Computed values

substitutional Ge at the Al site of the Σ5 (310)[001] symmetric tilt grain boundary in CsCl-type RhAl, Al substitutional site, 1.3 Å off the boundary plane, 1 solute/0.84 nm²
functional: r2SCAN
remark: not checked against measurements
energy change on moving the solute from a substitutional site in bulk RhAl to the segregation site: -0.74 eV